Ti₂HfCN₂ (C2/m, no. 12); r²SCAN; formation energy per atom -1.65 eV/atom
yttrium zirconium nitride (Y₂Zr₂N₃) (C2/m, no. 12); r²SCAN; cell volume per atom 15.5 Å^3/atom
actinium copper indium oxide (AcCu₈In₇O₁₆) (P2/m, no. 10); HSE; formation energy per atom -1.33 eV/atom
Co-Ni-Cu compound CoNi₂Cu₄ (R-3m, no. 166), (0001) surface plane, slab: large; r²SCAN; H adsorption energy (r2SCAN) -0.30 eV; S adsorption energy (r2SCAN) -1.22 eV; r2SCAN adsorption energy of H relative to that of S 0.92 eV
lanthanum cobalt germanide (LaCoGe) (P4/nmm, no. 129); GGA-PBEsol; ρ 7.55 g/cm3; Fermi-level density of states 0.46 per eV per atom
Na₂SiS₃ (Cmc2₁, no. 36); HSE; calculated smallest direct gap 4.29 eV
hafnium tantalum arsenide (Hf₁₃TaAs₁₄) (P6₃, no. 173); r²SCAN; bulk modulus 137 GPa
SnSr₄Se₂S₃ (R-3m, no. 166); DD-r2SCANH with spin-orbit coupling; DD-r²SCANH direct–fundamental gap difference Eg,dir − Eg 0.11 eV
bismuth aluminum telluride (BiAl₂Te₄) (P-4n2, no. 118); r2SCAN+rVV10; magnetization M 0.00 μ_B/atom
Au-Ga-Sn compound Au₄Ga₃Sn₃ (P3m1, no. 156), neutral V_Sn defect; r²SCAN; ΔM_tot per vacancy 0.00 μB
CuC₁₂As₄N₁₂F₃₁ (P1, no. 1); HSE06+D3; calculated Eg 3.41 eV
Hf₂SbSe₆ (P-31m, no. 162); r2SCAN+rVV10; formation energy per atom -1.06 eV/atom
B3S3F3 (P63/m); optB86b-vdW; cell volume per atom 19.9 Å^3/atom
indium aluminum antimonide (InAlSb₂) (I-42d, no. 122), Hᵢ defect; r2SCAN+rVV10, against HSE06's band edges; position of the defect's donor level below E_CBM 0.82 eV; EA − EV 0.51 eV; trap depth of the deepest defect level, relative to the nearest band edge 0.51 eV; E_f(H_i⁺, EF = E_VBM) 1.40 eV
ScZrNbAl3 (R3m), (02-21) surface; r²SCAN; surface energy per unit area 1.78 J m⁻²
Bi₃₀GdLaO₁₆Se₃₂ (Pm, no. 6); r2SCAN+rVV10; bulk modulus 66 GPa